First-principles data

| Crystal | Space group | observed | Method | Result |
|---|---|---|---|---|
| CuGaBr4 | P-42c | - | rev-vdW-DF2 | volumetric mass density 4.38 g/cm^3; energy relative to the most stable decomposition products -26 meV atom⁻¹ |
| Li2PbO2 | Pmn21 | - | r2SCAN meta-GGA | formation energy from the elements -1.6 eV atom⁻¹ |
| Ca2AuBi | P21/m | - | r2SCAN meta-GGA | computed VBM–CBM gap 0.7 eV |
| Ag2LuBiS4 | R-3m | - | r2SCAN+rVV10 | volumetric mass density 7.17 g/cm^3; energy relative to the most stable decomposition products 14 meV atom⁻¹; cohesive energy 4.13 eV atom⁻¹ |
| ScNi2Ga | Pnma | - | DFT (PBE) | bulk modulus B0 120 GPa |
| K2MoBr6 | I4/m | - | r2SCAN+U | largest local moment 1.64 μB; net magnetization 0.00 T; energy of the lowest non-ferromagnetic order relative to the ferromagnetic state -2 meV per magnetic atom |
| FePdCu | Imm2 | - | r2SCAN meta-GGA | formation energy from the elements -0.1 eV atom⁻¹ |
| Mn2O(SO4) | I41/amd | - | r2SCAN meta-GGA | net spin moment 0.0 μB/atom |
| Gd6FeBi2 | P-62m | - | r2SCAN meta-GGA | volumetric mass density 8.99 g/cm^3; energy relative to the most stable decomposition products -14 meV atom⁻¹; cohesive energy 4.26 eV atom⁻¹; total density of states (TDOS) at EF 0.63 per eV per atom |
| BiNiReO6 | P312 | - | r2SCAN+U | net spin moment 0.0 μB/atom |
| AgMnSi2O6 | C2/c | - | r2SCAN meta-GGA | largest local moment 3.28 μB; net magnetization 0.42 T; energy of the lowest non-ferromagnetic order relative to the ferromagnetic state 1 meV per magnetic atom |
| BaTiO3 | P21/c | BaTiO3 (tetragonal, P4mm): smallest direct gap 3.05 eV (single crystal, 298 K, from k^2 extrapolation, optical absorption edge) | HSE06 hybrid DFT | computed direct gap Eg^dir 3.78 eV |